Simulation summary

We ran transition-state theory on optB88-vdW//r²SCAN+rVV10 (no better than guessing on published processes) on the initial uptake of Si2Cl6 after the inhibitor (dimethylamino)trimethylsilane (100 Pa; a layer with a one-molecule gap in each cell wherever it stays, which leaves SiOCH with none) on Si(100)-(2×1), with one H on each dimer atom versus methylated amorphous SiO2 (a model of SiOCH), with 2.8 Si-CH3 and 1.4 OH per nm² (10 Pa precursor partial pressure) (remark: r2SCAN+rVV10 missed its lab check on sticking probabilities; first steps on ideal surfaces, not a film's selectivity; one patch of a glass that a learned potential made; the limits are for a further step that takes 1 s or no time; the slab may have a lower form; this approach missed its lab check on selectivity) and found that its lower-bound log10 uptake selectivity (rate on H-terminated Si over rate on SiOCH) at 250 °C is -8.2, its lower-bound log10 uptake selectivity (rate on H-terminated Si over rate on SiOCH) at 400 °C is -6.1, its lower-bound log10 uptake selectivity (rate on H-terminated Si over rate on SiOCH) at 550 °C is -4.7, its upper limit of log10 selectivity (ratio of uptake rates) for H-terminated Si over SiOCH at 250 °C is -4.9, its upper limit of log10 selectivity (ratio of uptake rates) for H-terminated Si over SiOCH at 400 °C is -3.5 and its upper limit of log10 selectivity (ratio of uptake rates) for H-terminated Si over SiOCH at 550 °C is -2.6.